r2SCAN+rVV10 run on amorphous SiO2 with 4.1 OH per nm², full inhibitor layer of pyrrole (bound by pyrrole + OH* → C4H4N* + H2O), 1.45 nm² cell, 2.8 molecules per nm² (remark: one patch of a glass that a learned potential made; the full layer is unfavourable at 200 °C and 100 Pa; the slab has a lower form; this layer may not form) finished: highest occupied level of the slab relative to vacuum = -5.27 eV, LUMO energy of the slab relative to the vacuum level = -1.83 eV